Computed values

According to DFT-PBEsol, a (10-10)-oriented film of Zr2NiZn3 (around 9 Å in thickness, indices relative to the ordered structure's axes, outermost Zn exchanged for Li) has a ⟨dNN⟩ of 2.623 angstrom, a thickness between the outermost atoms of 7.850 angstrom and a distance from a substituted site to the nearest host atom in the film of 2.689 angstrom.
At the DFT (r2SCAN) level, a CsVSSe2(010) slab (space group No. 2) (19.7 Å thin film) shows a ⟨dNN⟩ of 2.536 angstrom, a slab thickness between the outermost nuclei of 18.80 angstrom and a shortest interatomic distance of 2.198 angstrom.